First-principles data

hydroxylated tetragonal SrTiO3(001), SrO-ended, with 3.3 OH that bridge two Sr and 3.3 lattice OH per nm², etch step *Sr + *OH + HF(g) + NH3(g) → *Sr-F + H2O(g) + NH3(g) (HF turning OH into H2O, with NH3 as the proton's relay, with its F going to Sr), 1.21 nm² supercell by r²SCAN+rVV10 (remark: the saddle covers only a later part of the step; the saddle may be that of another motion; the surface is metastable, as it has a lower form) => Sr-F distance at the transition state (a bond that the reaction forms) 2.35 Å, N-H distance at the transition state (a bond that the reaction forms) 1.14 Å, O-H distance at the transition state (a bond that the reaction forms) 1.52 Å, F-H distance at the transition state (a bond that the reaction breaks) 1.30 Å, N-H distance at the transition state (a bond that the reaction breaks) 1.10 Å, O-Sr distance at the transition state (a bond that the reaction breaks, shorter of two) 2.48 Å